ScMg2In (space group Amm2)
functional: DFT (r2SCAN)
N_3d(E_F) of Sc in states/(eV·Sc atom): 0.92
N_5s(E_F) of In in states/(eV·In atom): 0.018
N_5p(E_F) of In in states/(eV·In atom): 0.26

Pb3Se2Br2 (space group C2/m, monoclinic)
functional: r²SCAN shifted to the HSE06 gap + SOC
589 nm refractive index for polarization 21° off the c-axis: 3.24
refractive index at 589 nm in a direction 13° from the a axis: 4.08
b-axis refractive index at 589 nm: 4.22

La3Fe2C6 (space group P21/m, monoclinic)
functional: DFT (r2SCAN)
volume scaling exponent of the magnetic moment: 1.34
bulk modulus of elasticity: 84.2 GPa

BaVMo2O8 (space group P-3m1, trigonal)
functional: r²SCAN+U
basal-plane hole effective mass: 1.9 m_0
m_h* along c: 9.2 m_0

Y8PdTe4Se3 (space group R-3m, rhombohedral)
functional: r²SCAN+rVV10
average volume per atom: 26.6 Å³/atom

SrRhCu3 (space group Cmcm, orthorhombic)
functional: DFT (r2SCAN)
calculated VBM–CBM gap: 0.00 eV

Na2BSO4F3 (space group P-1)
functional: r²SCAN shifted to the HSE06 gap
long-wavelength refractive index: 1.46
high-frequency dielectric constant: 2.12
index of refraction at 589 nm: 1.46
long-wavelength birefringence: 0.011
birefringence Δn at 589 nm: 0.011
Abbe number: 100

CsTmMnCl6 (space group P312)
functional: r²SCAN+U+rVV10 shifted to the HSE06 gap
long-wavelength refractive index: 1.64
high-frequency dielectric constant: 2.70
index of refraction at 589 nm: 1.67
long-wavelength birefringence: 0.004
birefringence Δn at 589 nm: 0.005
Abbe number: 43